Computed values

bare, unpassivated (001) surface of the C54 polymorph of TiSi2, surface Ti atom (bonded to 7 Si, and to O of the adsorbate; 0.1 Å above the adsorbate-free surface's top heavy atom; one of 2 alike) beside intact adsorbed RuO4, coverage 0.64 per nm² / r²SCAN+rVV10 (remark: the thin slab distorts; the surface is metastable, as it has a lower form; partly dissociated, with a bond stretched by over 18%; at best metastable, as a reacted form is lower; a bond of the surface opens) / length of the shortest titanium–silicon bond: 2.60 angstrom / Ti-Si bond length (max): 2.95 angstrom / Ti–O bond length to the adsorbate: 1.77 angstrom